Calculated properties

Task: estimate the r2SCAN+rVV10 result for lanthanum and tantalum co-doped HfO2, monoclinic P21/c polymorph, 6.25% and 6.25% of cation sites respectively (stress-free, one quasi-random Hf28La2Ta2O64 cell) (remark: not checked against measurements).
Answer: energy relative to the polar orthorhombic Pca2_1 phase -23.7 meV per formula unit

Task: estimate the DFT-HSE06 result for O at an interstitial site in amorphous In-Ga-Zn oxide (In:Ga:Zn = 1:3:6 at. ratio) (at a site where it rests at charge 0 as a peroxide ion, with O bonded to Zn at 1.92 Å, Zn at 1.95 Å, Zn at 2.24 Å, and O bonded to Zn at 1.98 Å, Zn at 2.10 Å, Fermi level at the conduction band minimum, against ½O2) (remark: a learned potential made the glass; not checked against measurements, and a related check on crystals missed; a single hole may be bound too weakly; one site in one model; includes a lasting rearrangement of the glass).
Answer: defect formation energy, q = -1 0.57 eV

Q: What does DFT-PBEsol give for diffusion of the Al self-interstitial along the coincidence interface of NiAl(110) with Si-terminated 3C-SiC(111) (matched at 10:14 surface cells, rotated by 10.9°, SiC strained by 1.4% and -0.6%) (remark: the same calculation in r2SCAN missed its lab check; an idealized interface; the defect's lowest form includes an antisite, and might come apart; a path might leave an antisite behind)?
A: The energy barrier to migration along [1-10] is 1.38 eV.

Task: estimate the r2SCAN on HSE06 geometries result for Mn on Hf's site in monoclinic HfO2 (space group P21/c) (charge -2, spin 5/2, about C1 symmetry, nucleus: Hf with 7 O at 1.96 to 2.28 Å, 3.83 Å from the atom with the most spin).
Answer: Voronoi atomic spin population ρ 0.011 electrons

Q: What does ωB97M-V/C-PCM//B3LYP-D4 give for the Si–O bond-breaking reaction of water with Si(OSiH3)2(OH)-OSiH3 (a cluster mimicking SiO2) promoted by aqueous ethane-1,2-diamine (3 further explicit waters, etchant at 1 mol/L, associative path) (remark: this method missed its lab check)?
A: The Gibbs free energy barrier at 25 °C (largest rise from the reactants or any preceding minimum) is 52.6 kJ mol⁻¹ and the log10 of the Eyring rate constant per bond (s⁻¹) at 25 °C and 1 M etchant is 3.6.

Q: What does DFT-HSE06 give for O at an interstitial site in amorphous In-Ga-Zn oxide (In:Ga:Zn = 1:1:4 at. ratio) (at a site where it rests at charge 0 as a peroxide ion, with O bonded to Zn at 1.94 Å, Zn at 1.94 Å, In at 2.54 Å, and O bonded to In at 2.12 Å, Zn at 2.21 Å) (remark: a learned potential made the glass; not checked against measurements, and a related check on crystals missed; the RPA puts such levels lower in energy; one site in one model)?
A: The charge-state transition level (0/-2) under the CBM is 0.98 eV.

Q: What does r2SCAN+rVV10 give for bis(ethylbenzene)molybdenum adsorbed on a full inhibitor layer of 3-hexyne (bound by hexyne → C6H9* + ½ H2; 3.4 per nm²) on pristine W(110) (1.48 nm² cell) (remark: not checked against measurements; a structure isn't fully relaxed)?
A: The adsorption energy of the intact molecule, negative when bound is -0.85 eV.

Q: What does r2SCAN+rVV10 give for one NH3 molecule in non-crystalline SiO2 (at one cell's lowest site, centred 2.48 Å from the nearest atom of the undisturbed glass, closest contact N to Si 2.02 Å) (remark: not checked against measurements; a learned potential made the glass)?
A: The solution energy E_sol (gas-phase reference, negative = bound) is -0.81 eV and the change in zero-point energy on dissolution is 0.16 eV.

Q: What does ωB97M(2) with measured sublimation enthalpies and rev-vdW-DF2's formation energy of the solid give for the reaction Ni(acac)2(g) + 4 SiH2Cl2(g) → NiSi2(s) + 2 CH3C(O)CHCCH2(g) + 2 SiCl2(g) + H2(g) + 4 HCl(g) + 2 H2O(g) (acac: acetylacetonate) (remark: the same calculation in ωB97M-V missed its lab check)?
A: The ΔHr at 298 K is 8.45 eV.

Task: estimate the optB88-vdW//rev-vdW-DF2 result for atomic Cl adsorbed on Mo(321) precovered with 23.4 B per nm² (1.11 nm² cell) (remark: the same calculation in rev-vdW-DF2 missed its lab check on clean surfaces; the surface itself rearranges; the layer rearranges into a lower form than its reference).
Answer: adsorption energy, with more negative values meaning stronger binding -3.15 eV and shift in adsorption energy vs. the clean surface (positive if weaker) 1.53 eV

Task: estimate the r2SCAN ΔSCF on r2SCAN+rVV10 geometries result for a surface O atom (bonded to H and 2 Al, and to Hf of the adsorbate; donating an H bond to O; 1.3 Å below the adsorbate-free surface's top heavy atom) beside intact adsorbed HfBr4 on amorphous Al2O3 with a surface OH density of 7.2 nm⁻² (coverage 0.90 per nm²) (remark: its lab check passed, but had no case like this; one small patch, and a learned potential made the glass; the surface is metastable, as it has a lower form; a bond of the surface opens).
Answer: binding energy Eb of the oxygen 1s level with respect to the vacuum level of the surface without adsorbates (calibrated to one measured line) 537.31 eV, ΔBE(O 1s) vs. the substrate peak 1.27 eV, initial-state part of BE(O 1s) − BE(substrate O 1s) 1.16 eV and final-state component of the O 1s CLS (referenced to the substrate line) 0.11 eV

Task: estimate the a collision-limit estimate on r2SCAN-D4//PBE0-D3(BJ) result for the gas-phase reaction V(NiPr2)4 → V(NiPr2)3 + NiPr2 (remark: not checked against measurements).
Answer: log10 of an upper bound on the high-pressure rate constant in s⁻¹ at 200 °C -0.9, log10 of an upper bound on the high-pressure rate constant in s⁻¹ at 300 °C 3.0 and log10 of an upper bound on the high-pressure rate constant in s⁻¹ at 400 °C 5.7

Task: estimate the PBE0-D3(BJ)/SMD//B3LYP-D4 result for the aqueous cleavage of the Si-H bond of Si(SiH3)2(OH)-H (a cluster model of silicon) by HF (3 further explicit waters, etchant at 1 mol/L, associative path) (remark: this method missed its lab check; the change with temperature is unreliable).
Answer: log10 of the Eyring rate constant per bond (s⁻¹) at 80 °C and 1 M etchant 2.1

Q: What does PBE0-D3(BJ) on r2SCAN+rVV10 geometries give for one CH4 molecule in a-SiC:H with 42 at.% H (modeled as Si40C44H60) (remark: not checked against measurements; the glass is a bond-switching model; in some cells a lower path may be missing)?
A: The median permeation barrier over 5 cells (highest point on the lowest-barrier path through the glass, relative to the free gas) is 2.31 eV and the migration barrier from the lowest-energy site to the highest saddle point on the most favorable path through the glass, median across 5 simulation cells is 2.21 eV.

Q: What does LAK on r2SCAN geometries give for the R3m phase of InGaZnO4 with aluminum impurities occupying 6.25% of the zinc lattice sites (7.7×10²⁰ per cm³) (crystal with Ga and Zn in separate layers, periodic array of neutral dopants, at the undoped r2SCAN lattice, no spin-orbit coupling) (remark: not checked against measurements)?
A: The εF − εc for the undoped host with a jellium background at matched electron concentration is 0.973 eV.

Q: What does PBE0-D3(BJ) give for the gas-phase reaction Se(OtBu)2 → Se(OtBu) + OtBu?
A: The d(Se-O) to the leaving ligand in the reactant is 1.778 Å, the summed Wiberg-Mayer bond order to the departing ligand is 0.88, the relaxed force constant of the breaking bond is 344 N/m, the net Bader charge on the leaving group in the reactant is -0.48 e and the electronic bond dissociation energy without fragment relaxation is 251 kJ mol⁻¹.